Within DFT (PBEsol), the (110) surface of Co3Ni (P4/mmm) (5.2 Å film) is found to have an electron work function of 4.87 eV.
Within DFT (PBE), a film with its surfaces parallel to the (100) planes of Sc-Ag compound ScAg2 (thickness ≈ 7 Å, Hg substituted for the outermost Ag) is found to have an electron work function of 3.95 eV.
A (010) slab of MnP-type ZrTe (Pnma) (5.7 Å thick film) was studied in DFT (PBE), where its electron work function equals 3.76 eV.
A two-dimensional (2D) nanosheet of PbSiCSn (Pmm2) (1L nanosheet) was studied in vdW-DF-cx (remark: doubtful), where its electron work function equals 4.29 eV.
Within DFT (PBE), the (0001) surface of BaPb3 (R-3m) (14.3 Å film) is found to have an electron work function of 3.21 eV.
A (0001) slab of hexagonal TaSi2 (4.4 Å thick film) was studied in DFT (PBEsol), where its electron work function equals 4.42 eV. In experiments on TaSi2 (P6222), the work function is 4.71 eV (298 K).
Within SCAN, a (100) slab of Si2CGe (P-4m2) (12.2 Å thick film) is found to have an electron work function of 4.43 eV.
A (110) film of WSi2 (about 9 Å thick, with Nb for the outermost W) was studied in DFT (PBEsol), where its electron work function equals 3.80 eV.
A (11-20) slab of 2H delafossite AgCoO2 (7.1 Å thick film) was studied in DFT (PBEsol), where its electron work function equals 4.52 eV.
A (11-20) slab of sodium iron oxide (NaFeO2) (R-3m) (5.7 Å thick film) was studied in DFT-LDA, where its electron work function equals 3.53 eV.
Within DFT (PBEsol), a film with its surfaces parallel to the (110) planes of ordered CoGa0.5Al0.5 (thickness ≈ 8 Å, Zn substituted for the outermost Al) is found to have an electron work function of 4.90 eV.
Within DFT (PBEsol), a (110) slab of hafnium titanium nitride (HfTi2N3) (I4/mmm) (6.5 Å thick film) is found to have an electron work function of 2.65 eV.
A (11-20) slab of ordered Zr0.5Ti0.5C (R-3m) (9.6 Å thick film) was studied in r2SCAN meta-GGA, where its electron work function equals 3.43 eV.
Within DFT-LDA, a (111) slab of fluorite-type CoSi2 (15.5 Å thick film) is found to have an electron work function of 5.27 eV. Experimentally, CoSi2 (Fm-3m) has a work function of 4.55 eV (polycrystal).
The (100) surface of Hf3CN2 (C2/m) (9.7 Å film) was studied in r2SCAN meta-GGA, where its electron work function equals 3.34 eV.
Within DFT (PBE), a (110) slab of ordered Zr0.5Ti0.5N (P4/mmm) (6.7 Å thick film) is found to have an electron work function of 2.45 eV.